Computed values

formula, system, method, remark, highest occupied state of the slab's upper half relative to the vacuum level [eV], conduction band edge of the slab's upper half on the absolute (vacuum) scale [eV]
initially bare Si₀.₅Ge₀.₅(100)-p(2×2) with buckled dimers after adsorption of 1.6 H per nm², A = 1.23 nm² per surface cell, HSE06//r2SCAN+rVV10, one random arrangement of the alloy; r2SCAN+rVV10 missed its lab check on level shifts, -5.33, -4.45